First-principles data

HSE06 run on Na2ScAsSe2S2 (P2/m) finished: formation energy = -1.16 eV per atom
MACE-MPA-0 (machine-learned potential) run on Cd2SnS3 (P-3m1) finished: lowest optical phonon at the zone centre (negative if imaginary) = 53.32 cm⁻¹
PBEsol run on intermetallic MnNi3Co (I4mm, no. 107) finished: formation energy = 0.09 eV per atom
PET-OMAD-S (machine-learned potential) run on Ga5AlSb3As3 (P3m1, no. 156) finished: shear modulus (Hill average) = 29.69 GPa, Young's modulus (Hill average) = 75.30 GPa, elastic constant C11 = 96.81 GPa, elastic constant C12 = 33.54 GPa, elastic constant C13 = 29.26 GPa, elastic constant C33 = 109.4 GPa
HSE06 run on calcium cadmium oxide Ca2CdO3 (C2/m, no. 12) finished: formation energy = -2.39 eV per atom
vdW-DF2 run on intermetallic MoRuCo (P6_3/mmc, no. 194), +2.25% strain along [1-100], no Poisson relaxation finished: density of states within about 0.2 eV of the Fermi level = 0.850 states/eV per atom, energy relative to the unstrained cell = 8.029 meV/atom, uniaxial stress, positive in tension = 8.298 GPa
HSE06+BSE run on lanthanum yttrium scandium oxide LaY5Sc2O12 (P1, no. 1) (remark: doubtful) finished: binding energy of the lowest direct exciton = 0.684 eV, energy of the lowest bright exciton = 5.375 eV
PET-OMat-S (machine-learned potential) run on CrPt4NiP (P4/mmm) finished: lowest optical phonon at the zone centre (negative if imaginary) = 64.34 cm⁻¹
r2SCAN run on C4H6N6O3 (C2/c, no. 15), -1.2% isotropic strain within the (001) plane finished: hole mass (harmonic mean over directions) = 3.605 m_e
r2SCAN run on chromium manganese selenide CrMnSe4 (C2/m, no. 12) (remark: doubtful: it includes the strain energy of another functional's geometry) finished: formation energy = -0.68 eV per atom
MACE-MPA-0 (machine-learned potential) run on yttrium scandium indium oxide Y5ScIn2O2 (Amm2, no. 38) (remark: without LO-TO splitting) finished: highest zone-center phonon frequency = 261 cm⁻¹
HSE06 run on lanthanum gold zinc silicide LaAuZn2Si (Imm2, no. 44) finished: calculated band gap = 0.00 eV
PBEsol run on intermetallic Ca2VRh3 (R-3m, no. 166) finished: formation energy = -0.35 eV per atom
PBEsol run on intermetallic Zr3RhFe2Al3 (P-62m, no. 189) finished: elastic constant C33 = 181.6 GPa, elastic constant C44 = 84.90 GPa, Poisson's ratio (Hill average) = 0.334, longitudinal speed of sound in a polycrystal = 5.919 km/s, transverse speed of sound in a polycrystal = 2.952 km/s, elastic Debye temperature = 392.9 K
r2SCAN run on americium oxybromide (AmOBr), isolated sheet finished: formation energy = -2.81 eV per atom
PBEsol+D3 run on urea phase IV (CH4N2O), under 2 GPa finished: volume = 6.9 Å³ per atom
MACE-MPA-0 (machine-learned potential) run on lutetium osmium oxide Lu2Os2O7 (Fd-3m, no. 227) finished: formation energy = -2.29 eV per atom
PBEsol run on NaCaLuH6 (P-6), +1.6% biaxial strain in the (11-20) plane finished: calculated smallest direct gap = 3.442 eV
sX-LDA run on Sn3Ge5Se8 (P1) (remark: doubtful: the k-points may have missed a band edge, or a crossing of bands) finished: calculated band gap = 1.07 eV
optB88-vdW run on palladium germanide Pd7Ge (Fm-3m, no. 225) (remark: doubtful: it includes the strain energy of another functional's geometry) finished: formation energy = -0.18 eV per atom
r2SCAN run on intermetallic MgFePd6 (P4/mmm, no. 123) finished: net magnetic moment = 0.59 μB per atom
HSE06+D3 run on mercuric oxide (HgO) (P3_221, no. 154), uniaxial [11-20] strain of +2% (remark: doubtful: two programs disagree under rev-vdW-DF2) finished: calculated band gap = 2.71 eV [experiment: unstrained HgO (Pnma): band gap = 2.2 eV]
MACE-MPA-0 (machine-learned potential) run on vanadium digermanide (VGe2) (Pnma, no. 62) finished: formation energy = -0.12 eV per atom
HSE06 run on RbNa2Tl3I6 (C2/m) finished: mean electron effective mass = 0.39 electron masses